Computed values

Compound, Space group, System, Functional, Remark, Result
V₂N, P3̄1m, "vacancy-mediated germanium diffusion, V-site substitutional–vacancy pair, vacancy also on the V site", RPBE on r2SCAN geometries, the same calculation in r2SCAN missed its lab check, activation energy of diffusion at a fixed vacancy concentration 2.13 eV
N(CH3)2 adsorbed on Ru/Si-terminated CsCl-type RuSi(110) precovered with 6.2 C per nm², -, 0.97 nm² cell, rev-vdW-DF2, the surface itself rearranges; may include a further rebuilding of the surface, nearest surface Si distance from adsorbate N 1.71 Å; longest intra-adsorbate C-H bond length 1.11 Å; longest intra-adsorbate C-N bond length 1.46 Å
"amorphous HfO2 with 6.7 OH per nm², then modified (OH replaced by Br: 3.3 per nm²)", -, "recoil ejection of Br from the surface, kick along the outward normal to the Br atom, which has 2 Br-Hf bonds to the surface and lies 2.00 Å below the highest atom, 1.19 nm² cell at 0 K, one trajectory after a recoil of 6.526 eV", r2SCAN molecular dynamics, a learned potential made the glass, potential energy gained by the system at time 13.3 fs 0.68 eV; potential energy gained by the system at time 26.8 fs 1.63 eV; potential energy gained by the system at time 43.3 fs 2.56 eV; potential energy gained by the system at time 59.8 fs 3.23 eV; potential energy gained by the system at time 79.3 fs 3.80 eV; potential energy gained by the system at time 100.3 fs 4.22 eV
bare β-Ga2O3(010), -, "N atom (bonded to O of the surface) of reacted NF3 (split into NO (with O from the slab, with no bond to the surface) and 3 × F (on Ga)), coverage 0.73 per nm²", PBEsol ΔSCF on r2SCAN+rVV10 geometries, "not checked against measurements; the surface is metastable, as it has a lower form; other products may be lower; less sure, as electrons probably drifted into a level that the hole pulls down; functionals disagree widely", N 1s chemical shift referenced to the nitrogen atom bonded to 3 F in the free NF₃ molecule -5.01 eV